Calculated properties

| formula | system | theory | remark | result |
|---|---|---|---|---|
| clean Ru(0001) | reaction Ti(NMe2)4 → Ti(NMe2)3* + NMe2* (Ti(NMe2)4 = tetrakis(dimethylamido)titanium) at a full inhibitor layer of bis(dimethylamino)dimethylsilane (bound by SiMe2(NMe2)2 → SiC6H17N2* + ½ H2; 1.9 per nm²), less one molecule per cell,, cell footprint 1.57 nm² | rev-vdW-DF2//r²SCAN+rVV10 | not checked against measurements; the inhibitors move aside, over an unknown barrier | reaction energy to the adsorbed products, relative to the separated reactants -1.32 eV |
| amorphous Si44O66 (SiOₓ, x = 1.5) | reaction Si-Si + NH3 → Si-NH2 + H-Si of one molecule with one Si-Si bond, at one 2.34 Å bond picked as typical, with the attacked Si bonded to 2 O and 2 Si, and the leaving Si to 4 Si at angles of 96°, 97° and 104° to the bond | r²SCAN+rVV10 | this method missed its lab check on reaction energies; the glass is a bond-switching model | ΔEr with respect to the isolated gas molecule and the empty glass host (exothermic if < 0) 0.56 eV |
| decomposition of the BO adsorbate to B and O adatoms on silicon-terminated NiSi2(111) | - | r²SCAN+rVV10//rev-vdW-DF2 | not checked against measurements | reaction energy with each species adsorbed separately 2.00 eV |
| BBr(a) + H(a) → HBr(a) + B(a) on Mo(321) | - | RPBE//rev-vdW-DF2 | not checked against measurements | reaction energy with each species adsorbed separately 1.72 eV |
| conversion of adsorbed CH2C(O)CHC(O)CHO and adsorbed oxygen into adsorbed CH2C(O)CHC(O)CO and adsorbed OH on Cu(111) | - | r²SCAN+rVV10//rev-vdW-DF2 | not checked against measurements | reaction energy with each species adsorbed separately 0.17 eV |
| conversion of adsorbed WCl2 and adsorbed hydrogen into adsorbed WCl and adsorbed HCl on W(110) | - | RPBE//rev-vdW-DF2 | this method puts whole depositions too far uphill | reaction energy with each species adsorbed separately 2.08 eV |
| reaction Ta((CH3)3CN)(N(CH3)2)(NH2)* + H* → Ta((CH3)3CN)(NH2)* + HN(CH3)2* on N-terminated ε-TaN(10-11) | - | rev-vdW-DF2 | this method puts whole depositions too far uphill | reaction energy with each species adsorbed separately 0.83 eV |
| amorphous SiO2 with 4.1×10¹⁴ OH/cm² | reaction O-SiH(NMe2)2* → O-SiH2(NMe2)* + MeN=CH2 (β-hydride elimination; following O-H* + SiH(NMe2)3 → O-SiH(NMe2)2* + HNMe2; the grafted Si is bonded to one O of the surface), cell cross-section 1.45 nm² parallel to the surface | ωB97M-V//r²SCAN+rVV10 with a CCSD(T) cluster correction | not checked against measurements; one patch of a glass that a learned potential made | reaction energy to the separated products 2.21 eV; surface reaction energy excluding product desorption 1.49 eV; desorption energy of the gaseous product 0.72 eV |
| Al(CH3)2ClI* dissociation to Al(CH3)2I* + Cl* on the Al3Sc(111) surface exposing both Al and Sc | - | RPBE//rev-vdW-DF2 | this method puts whole depositions too far uphill | reaction energy with each species adsorbed separately -0.09 eV |
| SiH2F2* → SiH2F* + F* on C49 TiSi2(021) (Si-terminated, a < c < b setting) | - | rev-vdW-DF2 | not checked against measurements | reaction energy with each species adsorbed separately -0.63 eV |
| OH/NH-covered β-Si3N4(0001), with 6.0 OH nm⁻² and 6.0 NH nm⁻² | reaction O-H* + Hf(OtBu)4 → O-Hf(OtBu)3* + tBuOH (Hf(OtBu)4 = tetrakis(tert-butoxo)hafnium), cell footprint 1.50 nm² | HSE06-D3(BJ)//r²SCAN+rVV10 | not checked against measurements; the slab has a lower form | reaction energy to the adsorbed products, relative to the separated reactants -1.62 eV; net reaction energy with reactants and products at infinite separation -1.06 eV; desorption energy of the gaseous by-product 0.56 eV |
| bare TiN(100) | reaction [C6H6N]* + MoO2Cl2 → Cl* + [C6H6N]MoO2Cl at a full inhibitor layer of aniline (bound by aniline → C6H6N* + ½ H2; 4.5 per nm²), 1.78 nm² cell | rev-vdW-DF2//r²SCAN+rVV10 | not checked against measurements; in the adsorbed product the ligand only bridges to the surface | reaction energy to the adsorbed products, relative to the separated reactants -1.17 eV |
| the reaction SiBr2Cl* → SiBr2* + Cl* on Si-terminated Mo5Si3(110) | - | r²SCAN+rVV10//rev-vdW-DF2 | not checked against measurements | reaction energy with each species adsorbed separately -0.92 eV |
| a-Si2N2O with NH2, OH and NH surface densities of 1.7, 3.4 and 3.4 nm⁻² | reaction C3H9OSi* + H* → C3H10OSi at a full inhibitor layer of (dimethylamino)trimethylsilane (bound by SiMe3(NMe2) + H* → SiC3H9* + C2H7N; 2.5 per nm²), cell footprint 1.18 nm² | HSE06-D3(BJ)//r²SCAN+rVV10 | r2SCAN+rVV10 missed its lab check on layers' densities and losses; its edge-sharing tetrahedra may be unusually reactive; one patch of a glass that a learned potential made; the slab has a lower form | ΔE_rxn to the separated products 4.03 eV |
| native oxide of tungsten, modeled as amorphous WO3 with 4.1 OH per nm² | reaction O-H* + Hf(NMe2)4 → O-Hf(NMe2)3* + HNMe2 (Hf(NMe2)4 = tetrakis(dimethylamido)hafnium) at a full inhibitor layer of (dimethylamino)trimethylsilane (bound by SiMe3(NMe2) + H* → SiC3H9* + C2H7N; 2.7 per nm²), less one molecule per cell,, cell footprint 1.46 nm² | HSE06-D3(BJ)//r²SCAN+rVV10 | not checked against measurements; its electronic state is in doubt; may be too low, as electrons probably enter the slab's coarsely sampled conduction band; one patch of a glass that a learned potential made | reaction energy to the adsorbed products, relative to the separated reactants -0.26 eV; net reaction energy with reactants and products at infinite separation -0.17 eV |
| SiCl2N(C(CH3)(NCH3))(CH3)* + Cl* formation from SiCl3N(C(CH3)(NCH3))(CH3)* on (100)-oriented, Co/Si-terminated CoSi | - | r²SCAN+rVV10//rev-vdW-DF2 | not checked against measurements; a lower, chelated state may have been missed; the slab's lower magnetic state isn't used | reaction energy with each species adsorbed separately -1.80 eV |
| dissociation of adsorbed BHOC(CH3)(CHC(CH3)(O)) into acac* and BH* on Rh(111) | acac: acetylacetonate | rev-vdW-DF2 | not checked against measurements | reaction energy with each species adsorbed separately 0.63 eV |
| reaction Ni(dmap)2* → Ni(dmap)* + dmap* on Al/Ni-terminated NiAl(110) | dmap: 1-dimethylamino-2-propoxide | r²SCAN+rVV10//rev-vdW-DF2 | this method puts whole depositions too far uphill | reaction energy with each species adsorbed separately -0.97 eV |
| amorphous Al2O3 with 7.2 OH per 100 Å² of surface | reaction O-H* + Ti(NMe2)4 → O-Ti(NMe2)3* + HNMe2 (Ti(NMe2)4 = tetrakis(dimethylamido)titanium), cell footprint 1.11 nm² | HSE06-D3(BJ)//r²SCAN+rVV10 | not checked against measurements; one patch of a glass that a learned potential made; other bonds change too; the slab has a lower form | net reaction energy with reactants and products at infinite separation -2.12 eV |
| F atom transfer from adsorbed Al(C2H5)2F to the Al-terminated Al3Ta(110) surface, leaving Al(C2H5)2* | - | optB88-vdW//rev-vdW-DF2 | this method puts whole depositions too far uphill | reaction energy with each species adsorbed separately 0.65 eV |
| CCHCHC(ads) → 2 CHC(ads) on IrAl(110) with Al/Ir termination | - | optB88-vdW//rev-vdW-DF2 | not checked against measurements | reaction energy with each species adsorbed separately 0.69 eV |
| amorphous Ta2O5 with 4.7 OH per 100 Å² of surface | reaction HfCp2Cl2 → Hf(C5H5)2Cl* + Cl* (HfCp2Cl2 = dichlorobis(cyclopentadienyl)hafnium), cell footprint 1.27 nm² | optB88-vdW//r²SCAN+rVV10 | not checked against measurements; one patch of a glass that a learned potential made; the slab has a lower form | reaction energy to the adsorbed products, relative to the separated reactants -1.53 eV |
| Si(100)-(2×1):F with one F on each dimer atom | etch step F2(g) → F (on a further Si and a further Si) + F (on a further Si), with the surface's Si-Si parted (the first reaction of F2 near the Si-Si back bond of (*Si)SiF3; once the site has reacted with 2 F2; Ge in place of one of the site's Si neighbours), simulation cell with a 1.18 nm² cross-section parallel to the surface | r²SCAN+rVV10 | not checked against measurements; a ligand bridges two atoms, which the equation doesn't show | reaction energy referenced to the separated reactants -5.90 eV |
| otherwise H-covered Si(001)-2×1, with its top two layers of Ge | reaction Cl* + H* → HCl(g) (recombinative desorption) at neighbouring atoms of two dimers in one row (Ge-Cl and Ge-H), cell cross-section 2.36 nm² parallel to the surface | rev-vdW-DF2//r²SCAN+rVV10 | not checked against measurements | reaction energy to the separated products 1.99 eV; surface reaction energy excluding product desorption 1.67 eV; desorption energy of the gaseous product 0.32 eV |